First-principles data

r2SCAN+D3(BJ) run on GaPdZr₂ (P4/mmm) finished: volume = 18.0 Å³ per atom
rVV10 run on FeC2N2S2 (C2/m) (remark: not the ground state) finished: net moment = 0.57 μB per atom
PBEsol run on LuTiSbO6 (P312) finished: volume = 12.1 Å³ per atom
PET-OMAD-S (machine-learned potential) run on AgMoRu (I4mm) finished: lowest optical phonon at the zone centre (negative if imaginary) = 111.3 cm⁻¹
PBEsol run on ordered Ge₀.₁₂₅Si₀.₈₇₅ (Pmm2), under uniaxial strain of +2% in the [001] direction finished: energy relative to the unstrained cell = 3.002 meV/atom, uniaxial stress, positive in tension = 2.406 GPa
LDA (VWN) run on AuNb₇ (P4/mmm), pressurized to 4 GPa finished: density of states within about 0.2 eV of the Fermi level = 0.894 states/eV per atom
PET-OMAD-S (machine-learned potential) run on AlAs₄BGaIn (Pm), constrained to the InGaBAlP₄ lattice (remark: without LO-TO splitting) finished: top optical phonon = 630 cm⁻¹
PBEsol run on PbSiSn₂ (P6̄m2), constrained to the Sn₂GeSi lattice finished: density of states within about 0.2 eV of the Fermi level = 0.225 states/eV per atom
PBEsol run on cubic CTa, under uniaxial strain of +1.5% in the [111] direction finished: lowest optical phonon at the zone centre (negative if imaginary) = 549.9 cm⁻¹
r2SCAN run on In₅PdSc (P4/mmm) finished: resistivity at 300 K = 16.9 μΩ cm
HSE06 run on GeTi₃ (Pm3̄n) finished: volume = 15.9 Å³ per atom
SOGGA11 run on Co₃In₃Pd₂ (P6̄2m) finished: volume = 17.4 Å³ per atom
HSE06 run on MgScZn4 (Pmmm) finished: elastic Debye temperature = 370.1 K
r2SCAN+D3(BJ) run on tetragonal LaVO4 (I41/amd) finished: mean electronic relative permittivity = 3.932, long-wavelength refractive index (mean over directions) = 1.983, birefringence (extraordinary less ordinary index) = 0.203
r2SCAN+rVV10 run on Al₅BiP₃Sb (R3m) finished: density of states within about 0.2 eV of the Fermi level = 0.052 states/eV per atom
r2SCAN run on AgIn₃La₂ (Cm) finished: energy of formation = -0.61 eV per atom
r2SCAN+SOC run on Al₄CuPd₂ (Cmmm) finished: energy of formation = -0.59 eV per atom
SevenNet-0 (machine-learned potential) run on N₂SeZr₂ (P6₃/mmc) finished: volume = 15.6 Å³ per atom
HSE06+D3 run on Al2Te5 (Cmc21), +2% biaxial strain in the (001) plane finished: lattice constant a = 4.226 Å, lattice constant b = 16.36 Å, lattice constant c = 13.77 Å, density = 4.826 g/cm³, mean distance to the nearest neighbour = 2.657 Å, shortest distance from Te to its first shell of neighbours = 2.566 Å
r2SCAN run on CdIn₃Mg₂Sc₆ (C2/m) finished: shortest distance from Cd to its first shell of neighbours = 3.090 Å, longest distance from Cd to its first shell of neighbours = 3.314 Å
mBEEF run on Ag₂Cu₂Ni (Cm) finished: density of states within about 0.4 eV of the Fermi level = 0.519 states/eV per atom, energy of mixing from NiCu4 and NiAg4 in the I4/m structure = 76.69 meV/atom
r2SCAN run on AgCdSr₂ (Amm2) finished: density = 4.865 g/cm³, mean distance to the nearest neighbour = 3.172 Å, lattice constant a = 4.767 Å, lattice constant b = 4.621 Å, lattice constant c = 12.26 Å, mean distance from the Cd site to its 2 nearest neighbours = 2.900 Å
PBEsol run on ordered Hf₀.₂Zr₀.₈ (I4/m) finished: energy of formation = 0.04 eV per atom
PET-OMat-S+D3(BJ) (machine-learned potential) run on Sn3GeO8 (P-4m2), +1% biaxial strain in the (110) plane finished: energy relative to the unstrained cell = 1.498 meV/atom, mean in-plane stress, positive in tension = 1.801 GPa